Calculated properties

Compound; Space group; Case; Functional; Result
ScRuIn; P-62m; (10-10) surface, 17.5 Å film; r2SCAN; N(E) within ~0.2 eV of E_F 0.641 states/eV per atom
Sc6Sn2O; Fm-3m; -; MACE-MPA-0 (machine-learned potential); compression modulus 82 GPa